Formula & Space group & System & observed & Theory & Remark & Result \\
\hline
Ga3Al2As5 & I-4m2 & - & Al0.40Ga0.60As (alloy, F-43m): band gap = 1.92 eV (film, 296 K, band-edge photoluminescence peak energy, composition by AES) & r2SCAN+D3(BJ)+SOC & - & calculated band gap 1.42 eV \\
GaBP$_2$ & P3m1, no. 156 & biaxially strained by -3% in the (0001) plane & - & DFT-HSE06 & without LO-TO splitting & highest zone-center phonon 771 cm⁻¹ \\
ordered CdBeS$_{0.5}$Se$_{1.5}$ & P3m1, no. 156 & - & - & rMS-RPBEl & - & formation energy -0.59 eV per atom \\
AgPtScMg & F$\bar{4}$3m, no. 216 & - & - & r2SCAN-L & - & formation energy -0.68 eV per atom \\
YWN3 & R3c & -3% uniaxial strain along [11-20], other dimensions held & - & rev-vdW-DF2 & - & energy relative to the unstrained cell 13.79 meV/atom; uniaxial stress, positive in tension -12.39 GPa \\
Sc2SiTe & R3m & on the lattice of Sc2GeTe & - & DFT-HSE06 & - & calculated band gap 0.00 eV \\
ZnCu$_2$SiSSe$_3$ & Cm, no. 8 & - & - & DFT-r2SCAN & - & lowest optical phonon at the zone centre (negative if imaginary) 68.46 cm⁻¹ \\
K3InBr4 & I4/mmm & +3.6% biaxial strain in the (001) plane & - & r2SCAN+SOC & - & volume 38.4 Å³ per atom \\
RaCaSe2 & R-3m & - & - & DFT-HSE06 & without LO-TO splitting & highest zone-center phonon 198 cm⁻¹ \\
Al$_2$Ga$_2$BSb$_5$ & R3m, no. 160 & - & - & DFT (LDA) & - & formation energy 0.08 eV per atom \\
SnCdAu$_2$S$_4$ & I$\bar{4}$2m, no. 121 & - & - & PBEsol+D3(BJ) & - & formation energy -0.27 eV per atom \\
Al$_7$P$_3$Bi$_2$Sb$_2$ & R3m, no. 160 & - & - & DFT-HSE06 & - & calculated smallest direct gap 0.408 eV \\